Formula & Space group & Case & Functional & Remark & Result \\
\hline
Ta$_6$AgSn & Pm$\bar{3}$ & - & PBEsol+SOC & doubtful: the average over energy may be far from the value at the Fermi level itself, and can even change the other way & DOS within ~0.2 eV of E$_F$ 1.409 states/eV per atom \\
TiNbC2 & R-3m & - & hybrid DFT (HSE06) & - & DOS within ~0.2 eV of E$_F$ 0.263 states/eV per atom; average electron speed at the Fermi level 7.524 10⁵ m/s \\
Sc$_4$SiSeS$_2$ & P2/m & - & optB88-vdW & - & DOS within ~0.2 eV of E$_F$ 0.414 states/eV per atom \\
PtNi$_5$ & P$\bar{6}$m2 & +1.5% equibiaxial strain in (0001), other strain components zero & DFT (LDA) & - & DOS within ~0.2 eV of E$_F$ 2.019 states/eV per atom; spin polarization near E$_F$ -80.30 %; maximum spin magnetic moment on a single atom 0.667 Bohr magnetons; energy relative to the unstrained structure 8.298 meV/atom; direction-averaged in-plane stress σ$_{ip}$ (positive for tension) 7.923 GPa \\
ordered Sn$_{0.5}$Ge$_{0.5}$InN$_2$ & I$\bar{4}$2m & - & rSCAN & - & DOS within ~0.2 eV of E$_F$ 0.097 states/eV per atom \\
Ru2Ag & R32 & - & WC & - & DOS within ~0.2 eV of E$_F$ 1.496 states/eV per atom \\
Cu3In2Ge & P6/mmm & - & OFR2 & - & DOS within ~0.2 eV of E$_F$ 0.374 states/eV per atom \\
IrNi$_2$MgB & P4/mmm & in the unit cell of IrNi$_2$InB & hybrid DFT (HSE06) & - & DOS within ~0.2 eV of E$_F$ 0.127 states/eV per atom; maximum spin magnetic moment on a single atom 0.071 Bohr magnetons \\
L12 TiPd$_3$ & Pm$\bar{3}$m & - & DFT-PBEsol & - & DOS within ~0.2 eV of E$_F$ 0.557 states/eV per atom; average electron speed at the Fermi level 2.074 10⁵ m/s \\
Sr$_2$BaCd & P4mm & - & DFT-PBEsol & - & DOS within ~0.2 eV of E$_F$ 0.979 states/eV per atom; average electron speed at the Fermi level 2.974 10⁵ m/s; Hill-averaged shear modulus G$_H$ 10.52 GPa; Young's modulus (Voigt–Reuss–Hill average) 25.91 GPa; elastic tensor component C$_{11}$ 32.19 GPa; elastic tensor component C$_{12}$ 6.99 GPa \\
Zr2S3Te & P3m1 & +1% biaxial strain in the (0001) plane, other dimensions held & rVV10 & - & DOS within ~0.2 eV of E$_F$ 0.263 states/eV per atom; energy relative to the unstrained structure 1.760 meV/atom; direction-averaged in-plane stress σ$_{ip}$ (positive for tension) 1.191 GPa \\
antiperovskite SnY$_3$C & - & - & DFT (r2SCAN) & - & DOS within ~0.2 eV of E$_F$ 0.436 states/eV per atom; ħω_p (directional average) 3.138 eV; ⟨ρλ⟩ (orientational average) 22.58 10⁻¹⁶ Ω m² \\
Ti$_3$Mn$_2$Fe & P4/mmm & +3% equibiaxial strain in (001), other strain components zero & DFT (LDA) & - & DOS within ~0.2 eV of E$_F$ 0.988 states/eV per atom; spin polarization near E$_F$ -14.95 %; maximum spin magnetic moment on a single atom 0.520 Bohr magnetons \\
ScSn & Cmcm & - & DFT (LDA) & - & DOS within ~0.2 eV of E$_F$ 0.583 states/eV per atom; average electron speed at the Fermi level 4.260 10⁵ m/s \\
ReIr5 & Cmmm & +3% biaxial strain in the (001) plane, other dimensions held & OFR2 & - & DOS within ~0.2 eV of E$_F$ 0.843 states/eV per atom; energy relative to the unstrained structure 64.03 meV/atom; direction-averaged in-plane stress σ$_{ip}$ (positive for tension) 22.48 GPa \\
BaPdZnIn & R3m & - & hybrid DFT (HSE06) & - & DOS within ~0.2 eV of E$_F$ 0.468 states/eV per atom; average electron speed at the Fermi level 5.549 10⁵ m/s \\
Fe$_5$Ir & C2/m & - & vdW-DF-cx & - & DOS within ~0.2 eV of E$_F$ 0.866 states/eV per atom; spin polarization near E$_F$ 12.73 %; maximum spin magnetic moment on a single atom 2.499 Bohr magnetons \\
Ta$_7$Pt & I4/mmm & uniaxial [100] strain of -0.5% & OFR2 & - & DOS within ~0.2 eV of E$_F$ 0.706 states/eV per atom \\
Pt$_2$Fe$_7$ & P$\bar{3}$1m & - & DFT (LDA) & - & DOS within ~0.2 eV of E$_F$ 1.085 states/eV per atom; spin polarization near E$_F$ -57.15 %; maximum spin magnetic moment on a single atom 2.658 Bohr magnetons \\
Co$_3$Ni & Pm$\bar{3}$m & under an applied pressure of 4.5 GPa & r2SCAN+SOC & - & DOS within ~0.2 eV of E$_F$ 0.781 states/eV per atom; maximum spin magnetic moment on a single atom 1.916 Bohr magnetons; largest orbital moment magnitude on any atom 0.070 Bohr magnetons \\
ZrMoN$_2$ & Pmmn & in the unit cell of ZrTiN$_2$ & HISS+SOC & - & DOS within ~0.2 eV of E$_F$ 0.400 states/eV per atom \\
TiAgInSn & Pmmm & on the lattice of ZrAgInSn & DFT (r2SCAN) & - & DOS within ~0.2 eV of E$_F$ 0.504 states/eV per atom; average electron speed at the Fermi level 4.522 10⁵ m/s; ħω_p (directional average) 4.346 eV; ⟨ρλ⟩ (orientational average) 15.75 10⁻¹⁶ Ω m² \\
Y$_2$ZrZn & P4mm & in the unit cell of Sc$_2$ZrZn & DFT (r2SCAN) & - & DOS within ~0.2 eV of E$_F$ 1.079 states/eV per atom; average electron speed at the Fermi level 2.650 10⁵ m/s; ħω_p (directional average) 3.665 eV; Drude plasma frequency for light polarized in the basal plane 3.909 eV; c-axis Drude plasma frequency 3.119 eV; ⟨ρλ⟩ (orientational average) 11.70 10⁻¹⁶ Ω m² \\
Au$_4$InSn$_3$ & Pmm2 & in the unit cell of Au$_4$AgSn$_3$ & optPBE-vdW & - & DOS within ~0.2 eV of E$_F$ 0.353 states/eV per atom \\